DFT results

formula  space group  case  method  remark  smallest-magnitude eigenvalue of the ¹²⁵Te hyperfine tensor A [MHz]  intermediate-magnitude principal value of the ¹²⁵Te hyperfine tensor [MHz]  ¹²⁵Te A<sub>zz</sub> (principal hyperfine value of largest magnitude) [MHz]
monoclinic ZrO2  P21/c  Te on O's site, charge -1, spin 1/2, on the O site with 3 Zr at a mean 2.09 Å, about C1 symmetry, nucleus: Te with 4 Zr at 2.60 to 2.93 Å and 5 O at 2.71 to 2.99 Å, part of the defect, 2.6 Å from the atom with the most spin  HSE06  the isotropic part lacks core polarization; in a test radical the isotropic part was over 25% off the all-electron value  77.1  80.0  92.6